* Ir solute at the Σ19 (116)/[1-10] symmetrical tilt grain boundary of bcc Mo, one solute per 0.61 nm² of boundary area: r2SCAN (remark: only its sign was checked against measurements) Δ(2γ_int) per solute atom in the Rice-Wang model, solute in the as-cleaved position (negative = embrittling) 0.34 eV, change in ideal work of separation per area, solute remaining where cleavage leaves it 0.09 J m-2
* N at the bcc W Σ5 (310)[001] symmetric tilt GB, one solute per 0.79 nm² of boundary area: PBEsol (remark: only its sign in r2SCAN was checked against measurements) Rice-Wang change in work of separation per solute atom, solute at its most stable site on either fracture surface (negative if embrittling) -1.34 eV